When a neutral missing In atom in triclinic Ag₈In₂Sn in P-1, triclinic (periodic cell with 33 atoms) is calculated with HSEsol, the electronic DOS in a window of about ±0.4 eV centered on the Fermi energy is 0.248 states/eV per atom.